First-principles data

orthorhombic Hf2Ga2Al (Fdd2) by HSE06 (remark: doubtful: it includes the strain energy of another functional's geometry) -> formation energy -0.56 eV per atom
BaZrO3 (I4/mcm), Co substituting for Zr, 1 in 6 by PBEsol -> total spin moment per cell 1 μB, largest single-site spin moment (m_max) 0.724 μB
CuV2F12 (P-1), sheet, 1 layer by r²SCAN+D3(BJ)-ATM -> electron affinity χ 7.05 eV
orthorhombic CdSnHg2Se4 (Pmn2_1) by MACE-MPA-0 (machine-learned potential) -> formation energy -0.30 eV per atom
monoclinic Zn2ZrTi2SnO10 (Cm) by SevenNet-0 (machine-learned potential) -> formation energy -2.41 eV per atom
HoPO4, (110) thin film, ca. 10 Å thick, outermost oxygen exchanged for selenium by PBEsol -> mean NN distance 1.776 Å, vertical height h between the lowest and highest atoms 10.84 Å, minimum distance d_min from a substitution site to any atom in the rest of the slab 2.180 Å
Ba4MgZn3Ge4 (Imm2) by PBEsol -> mean atomic volume 27.5 A^3/atom
hexagonal KCuTe (P-6m2) by HISS -> calculated VBM–CBM gap 1.89 eV
MgCd3AsSe2I (P1) by HSE06 -> Mg–neighbour distance averaged over the 3 closest atoms 2.574 Å
trigonal HfZr2Se3Te3 (P3m1), V_Te× (site 2 of 3), 36-site supercell, all Δμ = 0 relative to the elemental phases by SevenNet-0 (machine-learned potential) (remark: doubtful: it includes the strain energy of another functional's geometry) -> formation energy 1.98 eV
Al3GaN4 (P3m1), neutral Al vacancy (site 3 of 3), 32-atom cell, from the pure elements by SCAN (remark: doubtful: it includes the strain energy of another functional's geometry) -> formation energy 9.01 eV
(010)-oriented monoclinic Ta2W4Mo surface (Cm), 6.7-Å-thick slab by r²SCAN+SOC -> near-Fermi-level density of states (DOS, window half-width ≈ 0.2 eV) 0.878 states/eV per atom